Task: estimate the RPBE result for NaSbF6 (Fm-3m) (+1.6% uniaxial strain along [110]) (remark: doubtful).
Answer: hole mass (harmonic mean over directions) 5.301 m_e

Q: What does DFT-PBEsol give for SrAl₂ZrO₆ (P4/mmm)?
A: The lattice constant a is 3.672 Å, the lattice constant c is 7.364 Å, the density is 5.499 g/cm³ and the mean distance to the nearest neighbour is 1.975 Å.